Simulation summary

Br loss from SiHBr* to give SiH* and Br* on the Si-terminated (210) facet of TiSi (axis convention b < c < a) was studied in rev-vdW-DF2, where its silicon-bromine distance in the activated complex (bond being broken) equals 2.94 Å, its rigid-slab imaginary frequency at the first-order saddle point, given as a positive number equals 45 1/cm, its net Bader charge of the adsorbate at the transition state equals -0.71 e and its ZPE difference between transition state and initial state equals -0.03 eV.

Within PBE0-D3(BJ)/SMD//B3LYP-D4, the aqueous cleavage of the Si-Si bond of Si(OSiH3)(SiH3)2-SiH3 (a cluster model of silicon under its native oxide) by F⁻ (3 extra explicit H2O, [etchant] = 1 M, associative pathway) (remark: this method missed its lab check) is found to have a ΔG(separated reactants → reactant complex) at 25 °C of 33.1 kJ/mol, an activation free energy from the separated reactants to the first transition state (Si–F bond formation) at 25 °C of 60.8 kJ/mol, a G_rel of the 1st intermediate (adduct, T = 25 °C, referenced to separated reactants) of 48.1 kJ/mol, a G(INT2) − G(separated reactants) at 25 °C (bond broken, new group on the center) of 79.2 kJ/mol, a G_rel of the 3rd TS (2 H transfers, T = 25 °C, separated reactants as reference) of 101.7 kJ/mol and a product-complex free energy at 25 °C, referenced to the free reactants of -28.7 kJ/mol.

Within r²SCAN+rVV10, wurtzite-type AlN with erbium substituted on 41.7% of the cation sites (unstressed, disorder represented by a single Al28Er20N48 quasirandom cell) (remark: this method missed its lab check) is found to have an ε_xx^∞ (x ⊥ c) of 5.31 and an ε_∞ parallel to c of 5.43.

the gas-phase dissociative ionization e⁻ + acnac → CH3CCHC(O)CH3⁺ + NMe + 2 e⁻ (parent molecule: the neutral radical of the 4-methylamino-3-penten-2-onato ligand) was studied in CCSD(T)//ωB97X-D3(BJ) (remark: not checked against measurements), where its thermodynamic threshold energy at 0 K equals 11.56 eV.

Within PBEsol ΔSCF on HSE06+D3(BJ) geometries, an O atom (bonded to 5 Hf at 2.10 to 2.71 Å; 4.4 Å from the defect's centre; 4.7 Å into the amorphous HfO2 from the interface) at an O vacancy (charge +2; 2.1 Å into the amorphous HfO2 from the interface) in a stack of monolayer MoS2 capped with amorphous HfO2 (remark: atoms' shifts narrowly missed their lab check; one small model of the interface) is found to have an O 1s binding energy shift with respect to the same atom without the defect of 0.36 eV, an O 1s chemical shift due to initial-state effects, relative to the same atom in the defect-free system of 0.41 eV and a core-hole screening contribution to the O 1s shift with respect to the same atom in the absence of the defect of -0.05 eV.

Within r²SCAN molecular dynamics, the recoil ejection of SiH3 from the surface of Si(111), with one H on each top Si atom, then modified (added H: 5.2 per nm²) (SiH3 group with 1 Si–Si back-bond and its Si at 0.55 Å below the outermost atom, launched as a whole along the outward normal, 1.15 nm² surface cell, T = 0 K) (remark: not checked against measurements) is found to have an estimated residual outward kinetic energy of SiH3 after escape, for a recoil energy of 3.931 eV of 0.17 eV and an estimated residual outward kinetic energy of SiH3 after escape, for a recoil energy of 4.395 eV of 0.75 eV.

a rutile cell of 8 TiO2 formula units in which 1 Al and 1 Ta occupy Ti sites (most stable structure found, P1 symmetry, (110) film epitaxially constrained to SnO2, axes referred to ideal rutile with a ≤ b) was studied in PBEsol (remark: not checked against measurements; functionals give different space groups; for one orientation of the dopants), where its a-axis lattice constant equals 4.609 Å, its b equals 4.609 Å, its c lattice parameter equals 3.211 Å, its cell volume divided by the number of formula units equals 34.01 Å^3 and its largest departure of a unit-cell angle from 90° equals 4.3 degrees.

Within r²SCAN+rVV10, AlMe3 adsorbed on Ge(111), with one H on each top Ge atom (coverage 0.80 per nm², intact) is found to have a d_min(Al_ads-H_surf) of 2.00 Å and a largest Al-C bond length change upon adsorption of 0.010 Å.